First-principles data

When Ta5Nb3 [P4/mmm] (+1.5% biaxial strain in the (001) plane) is calculated with SevenNet-l3i5 (machine-learned potential), the volume per atom is 18.5 Å^3/atom.
We ran rev-vdW-DF2 on TiMo3Se5Te3 [Cm] and found that its volume per atom is 22.6 Å^3/atom.